## Ni12V2NbTa (space group Fmm2)
r²SCAN results
average distance from Nb to its 12 nearest neighbors: 2.558 Å

## Ta3NbPt5 (space group Imm2)
r²SCAN results
average distance from Nb to its 12 nearest neighbors: 2.873 Å

## Cu8VNb3 (space group C2/m)
r²SCAN results
average distance from Nb to its 12 nearest neighbors: 2.680 Å
average distance from V to its 12 nearest neighbors: 2.629 Å

## Ni9Nb4Ti2 (space group Cm)
r²SCAN results
average distance from Nb to its 12 nearest neighbors: 2.674 Å

## Al6Pd4NbHf5 (space group Amm2)
r²SCAN results
average distance from Nb to its 12 nearest neighbors: 2.931 Å